Calculated properties

TeEt2 adsorbed on bare Cu(111), coverage 1.14 × 10¹⁴ cm⁻², molecular state by rev-vdW-DF2 -> shortest bond from adsorbate Te to surface Cu 2.59 Å